Calculated properties

Formula & Symmetry & System & Method & Minimum swap energy ΔE_swap over pairs of unlike atoms [eV] \\
\hline
GaKTe2 & I4/mcm, #140 & elements: metals & r²SCAN & 3.15 \\